We ran r²SCAN with semicore states on an O atom (bonded to 1 In, 1 Ga and 1 Zn at 1.83 to 2.10 Å) in reduced-density amorphous InGaZnO4 (ρ = 5.24 g cm⁻³) (defect-free, quenched sample 1) (remark: such values missed their lab check; a learned potential made the glass) and found that its electric quadrupole coupling constant C_Q of the O-17 nucleus is 5.51 MHz.

When an O atom (bonded to 3 Ga at 1.85 to 1.89 Å) in amorphous-phase Ga2O3 (defect-free, quenched sample 2) is calculated with DFT (r2SCAN) (remark: such values missed their lab check; a learned potential made the glass), the electric quadrupole coupling constant C_Q of the O-17 nucleus is 5.35 MHz and the η_Q is 0.34.